{"formula": "CdSbCl", "sg": "P2_1/m, monoclinic", "xc": "SCAN+rVV10", "remark": "doubtful: this method may have relaxed the cell to another structure than the given one", "harmonic mean of the directional hole effective masses [mₑ]": 0.501}
{"formula": "Al4AsSb3", "sg": "I-42m", "xc": "PBEsol+D3", "harmonic mean of the directional hole effective masses [mₑ]": 0.189}
{"formula": "CsScGeBr3Cl3", "sg": "P1, triclinic", "xc": "PBEsol", "remark": "doubtful", "harmonic mean of the directional hole effective masses [mₑ]": 5.543}
{"formula": "ScNbO4", "sg": "I4_1/a, tetragonal", "xc": "r2SCAN", "harmonic mean of the directional hole effective masses [mₑ]": 1.854}
{"formula": "KNaAl2Po3Te", "sg": "C2", "xc": "r2SCAN", "harmonic mean of the directional hole effective masses [mₑ]": 0.497, "highest zone-center phonon frequency of the computed cell [cm-1]": 317.6, "E_mix (ref. Na2Al2Po3Te and K2Al2Po3Te, both Fmm2) [meV per atom]": 6.217}
{"formula": "Mg3HgO4", "sg": "P-43m, cubic", "xc": "r2SCAN", "harmonic mean of the directional hole effective masses [mₑ]": 1.240}
{"formula": "CaZnBr2", "sg": "R-3m, rhombohedral", "xc": "LDA", "harmonic mean of the directional hole effective masses [mₑ]": 1.428}
{"formula": "Mg3MnSe2Te2", "sg": "R3m, rhombohedral", "xc": "TM", "remark": "not the ground state", "harmonic mean of the directional hole effective masses [mₑ]": 0.379, "largest single-site spin moment (m_max) [μB]": 4.315}
{"formula": "AuAlS2", "sg": "R-3m, rhombohedral", "xc": "MS-PBEl", "harmonic mean of the directional hole effective masses [mₑ]": 0.641}
{"formula": "InGaBAlAs4", "sg": "Pm, monoclinic", "xc": "mTASK", "harmonic mean of the directional hole effective masses [mₑ]": 0.125}
{"formula": "CaZrO3", "sg": "Cmcm, orthorhombic", "xc": "optB88-vdW", "harmonic mean of the directional hole effective masses [mₑ]": 0.985}
{"formula": "SnZrSe4", "sg": "I-4, tetragonal", "xc": "mBJ", "remark": "doubtful", "harmonic mean of the directional hole effective masses [mₑ]": 1.101}